Calculated properties

With HSE06, we obtain for the (010) surface of GaAl2P2Sb (Cm) (10.0 Å film) a calculated direct gap E$_g$,dir of 1.571 eV.